{"formula": "HfWO5", "sg": "Pm", "case": "neutral W interstitial, 28-atom cell", "xc": "DFT-PBEsol", "average DOS within approximately ±0.4 eV of the Fermi level [states/eV per atom]": 0.299}
{"formula": "VWS4", "sg": "P-6m2, hexagonal", "xc": "PBE+D3(BJ)", "average DOS within approximately ±0.4 eV of the Fermi level [states/eV per atom]": 0.294, "spin polarization near the Fermi level [%]": -20.16, "shear modulus (VRH average) [GPa]": 41.88, "VRH Young's modulus [GPa]": 101.9, "C11 [GPa]": 218.6, "C12 [GPa]": 49.85}
{"formula": "fcc platinum", "case": "V_Pt^{0}, 27-site supercell", "xc": "DFT-PBEsol", "average DOS within approximately ±0.4 eV of the Fermi level [states/eV per atom]": 1.439}
{"formula": "Ga2InAs2Sb", "sg": "P3m1, trigonal", "case": "Ga_In^{0}, 24-site supercell", "xc": "DFT-PBE", "remark": "doubtful", "average DOS within approximately ±0.4 eV of the Fermi level [states/eV per atom]": 0.036}
{"formula": "pyrite-type copper disulfide", "xc": "DFT-PBEsol", "average DOS within approximately ±0.4 eV of the Fermi level [states/eV per atom]": 0.491}
{"formula": "PtMg2Li", "sg": "R-3m, rhombohedral", "case": "at a (111) biaxial strain of +2%", "xc": "LDA (VWN)", "average DOS within approximately ±0.4 eV of the Fermi level [states/eV per atom]": 0.355}
{"formula": "ordered Hf0.5Zr1.5CSi", "sg": "Pm, monoclinic", "xc": "DFT-PBEsol", "average DOS within approximately ±0.4 eV of the Fermi level [states/eV per atom]": 0.296}
{"formula": "α-tin", "sg": "Fd-3m, cubic", "case": "Cu_i^{0}, 32-site supercell", "xc": "DFT-r2SCAN", "average DOS within approximately ±0.4 eV of the Fermi level [states/eV per atom]": 0.133}
{"formula": "Mo2WTaN4", "sg": "P2/m, monoclinic", "xc": "MS2", "average DOS within approximately ±0.4 eV of the Fermi level [states/eV per atom]": 0.424}
{"formula": "PtRhRu2", "sg": "P3m1, trigonal", "xc": "DFT-PBEsol", "average DOS within approximately ±0.4 eV of the Fermi level [states/eV per atom]": 1.190}
{"formula": "Si5C", "sg": "I-4m2, tetragonal", "case": "V_Si^{0} (site 2 of 3), 54-site supercell", "xc": "DFT-r2SCAN", "average DOS within approximately ±0.4 eV of the Fermi level [states/eV per atom]": 0.075}
{"formula": "TiWSe4", "sg": "P-6m2, hexagonal", "xc": "DFT-PBE", "average DOS within approximately ±0.4 eV of the Fermi level [states/eV per atom]": 0.299}